At the HSE06-D3(BJ) on r²SCAN+rVV10 geometries level, a WSi₂N₄ homobilayer, layers parallel, in the stacking midway between AbBcBbA BcCaCcB and AbBcBbA CaAbAaC (out-of-plane pressure of 8 GPa, stacking labeled bottom to top, anions in uppercase) (remark: not checked against measurements; sensitive to the layer spacing, which this method didn't relax) shows an energy (enthalpy) relative to AbBcBbA BcCaCcB stacking of 47.09 meV per unit cell. At the r²SCAN+rVV10 level, a parallel bilayer of MoSi2N4 with its upper layer shifted 5/12 of the cell's long diagonal from AbBcBbA AbBcBbA stacking (under a vertical pressure of 1 GPa, sites lettered from the bottom, anions in capitals, AbBcBbA BcCaCcB is at 1/3) (remark: not checked against measurements) shows an energy (enthalpy) relative to AbBcBbA BcCaCcB stacking of 8.80 meV per unit cell, a van der Waals gap (distance between facing atomic planes) of 2.943 angstrom and a potential step (top vacuum minus bottom vacuum) of 108.9 mV.